Calculated properties

At the r2SCAN meta-GGA level, m-HfO2 shows a cohesion energy calculated with SO coupling of 7.70 eV per atom. Experiment gives it a cohesive energy of 7.81 eV per atom (monoclinic, atomization enthalpy at 298 K, thermochemical cycle). According to r²SCAN+rVV10, monoclinic WO(P2O7) (C2/m) has a cohesion energy calculated with SO coupling of 5.74 eV per atom. At the r²SCAN+rVV10 level, 2H-WS2 (P63/mmc) shows a cohesion energy calculated with SO coupling of 5.60 eV per atom. When it is measured, the cohesive energy is 5.71 eV per atom (heats of formation). At the r2SCAN meta-GGA level, monoclinic Ca2NiPtO6 (C2/m) shows a cohesion energy calculated with SO coupling of 4.86 eV per atom. According to r²SCAN+rVV10, C16H34Cu2N8O2PtS4 (P-1) has a cohesion energy calculated with SO coupling of 4.20 eV per atom. According to r2SCAN meta-GGA, orthorhombic ZnPt3O6 (Cmmm) has a cohesion energy calculated with SO coupling of 4.26 eV per atom.